crystal & system & theory & remark & energy relative to the wurtzite-type (B4) structure [meV per formula unit] \\
\hline
Mg-doped zinc-blende ZnO (25% of cations replaced) & zero stress, one Zn$_{36}$Mg$_{12}$O$_{48}$ special quasirandom structure (SQS) & r²SCAN+rVV10 & not checked against measurements & 24.7 \\
Zn+Ta co-substituted rocksalt GaN (cation-site fractions: 33.3% Zn, 16.7% Ta) & zero stress, one Ga$_{24}$Zn$_{16}$Ta$_8$N$_{48}$ special quasirandom structure (SQS) & r²SCAN+rVV10 & this method missed its lab check & 459.3 \\
zinc blende AlN with Li on 4.17% of the cation sites and Ti on 8.33% of the cation sites & stress-free, one quasi-random Al42Ti4Li2N48 cell & r²SCAN+rVV10 & not checked against measurements & 82.9 \\
h-BN-like bulk Al$_{0.67}$Sc$_{0.33}$N (layers kept flat) with 8.33% cation-site Ca and 8.33% anion-site O substitution & zero stress, one Al$_{28}$Sc$_{16}$Ca$_4$N$_{44}$O$_4$ special quasirandom structure (SQS) & r²SCAN+rVV10 & not checked against measurements & 96.6 \\
Sr-doped zinc-blende ZnO (4.17% of cations replaced) & zero stress, one Zn$_{46}$Sr$_2$O$_{48}$ special quasirandom structure (SQS) & PBEsol & not checked against measurements & 16.5 \\